{"formula": "amorphous SiO₂ surface bearing 4.1 OH groups per nm²", "case": "ethanol adsorbed, cell footprint 1.45 nm²", "xc": "optB88-vdW//r²SCAN+rVV10", "remark": "not checked against measurements; one patch of a glass that a learned potential made; the slab has a lower form", "adsorption energy of the intact molecule, negative when bound [eV]": -1.11}
{"formula": "Cu_Ru substitution at the Σ3 (111)[11̄0] STGB in CsCl-type RuAl", "case": "segregant areal density 3.24 nm^-2", "xc": "r²SCAN + Landauer transport", "remark": "this method missed its lab check on pure metals' clean boundaries; the solute hardly binds there; the solute's site lies off the boundary plane; the functionals differ widely on the added resistance; may not be converged", "increase in resistance-area product over the clean boundary [fΩ m²]": 0.16, "RA [fΩ m²]": 1.67, "mean reflection coefficient for electrons [%]": 69.8, "specific Landauer conductance (per unit area) [×10¹⁵ S/m²]": 0.4188}
{"formula": "amorphous ternary oxide containing indium and zinc in a mole ratio of 1 to 5", "case": "Zn atom (bonded to 4 O; to 5 O without the defect; 2.06 Å from the defect) at an O vacancy (charge 0; the missing O was bonded to 4 Zn; nearest metals Zn at 1.7 Å, Zn at 1.9 Å, Zn at 2.1 Å, Zn at 2.8 Å and Zn at 2.9 Å)", "xc": "r2SCAN", "remark": "not checked against measurements; a learned potential made the glass; it may ionize in a larger cell; with the core hole its sign may differ", "initial-state contribution to the Zn 1s binding energy shift from the average over Zn atoms in the defect-free film [eV]": 0.44, "initial-state chemical shift of the Zn 1s XPS binding energy from the same atom's defect-free value [eV]": 0.64}
{"formula": "Al-doped HfO₂/SiO₂ bilayer on the Si(001) substrate", "case": "Hf atom (bonded to 6 O at 1.99 to 2.23 Å; 0.4 Å into the amorphous SiO2 from the SiO2/HfO2 interface nearest the channel's lower face) in a stack", "xc": "HSE06 ΔSCF", "remark": "atoms' shifts narrowly missed their lab check; one small model of the interface; a final state kept from drawing electrons into an empty level; the frozen core made Hf's shifts 21% too large in test molecules; includes this model's interface dipole", "Hf 4f chemical shift from the average binding energy in the bulk-like region of the amorphous HfO₂ [eV]": 0.14}